Computed values

compound & symmetry & system & method & mean distance from B to 4 Si neighbours (for the defect's B, 64-site cell, one k-point) [Å] \\
\hline
zinc-blende SiGe & F-43m & B on Ge's site, an ordered alloy, charge -1, Td symmetry & HSE06 at r2SCAN's lattice & 2.097 \\